DFT results

lithium zinc phosphate(100) in I-4, film 11.8 angstroms in thickness by vdW-DF3-opt1 -> E_vac − E_VBM 7.80 eV
CsTiSeS2 in P-1, (100) surface, 21.5 Å film by hybrid DFT (HSE06) -> E_vac − E_VBM 5.53 eV
VOBr2 in Immm, sheet, 3 layers by HISS (remark: doubtful: this k-mesh is coarse for a metal) -> E_vac − E_VBM 7.70 eV
cristobalite-type germanium dioxide(001) in P41212, film 7.2 angstroms in thickness by r2SCAN+D3(BJ) -> E_vac − E_VBM 8.32 eV
Hf3ZrS2Se6, freestanding sheet by r2SCAN+rVV10 -> E_vac − E_VBM 6.04 eV
RbAuTe(11-20) in P63/mmc, film 9.4 angstroms in thickness by DFT (r2SCAN) -> E_vac − E_VBM 4.38 eV
ytterbium(II) bromide(110) in Pbcn, film 10.1 angstroms in thickness by DFT (r2SCAN) -> E_vac − E_VBM 3.48 eV
KBaSb(11-20) in P63/mmc, film 11.9 angstroms in thickness by rMGGAC -> E_vac − E_VBM 2.68 eV
AlGeTe3, point defect v_{Al}^{0} in a sheet, 40 atoms per supercell by hybrid DFT (HSE06) -> E_vac − E_VBM 5.46 eV
Rb2GeClBr3 in Immm, (100) surface, 10.3 Å film by PBEsol+D3(BJ) -> E_vac − E_VBM 4.60 eV
Be2ZnTe3(010) in Cc, film 12.2 angstroms in thickness by DFT (r2SCAN) -> E_vac − E_VBM 5.44 eV
ZnVO3(010) in Cmcm, film 20.3 angstroms in thickness by DFT (LDA) -> E_vac − E_VBM 5.18 eV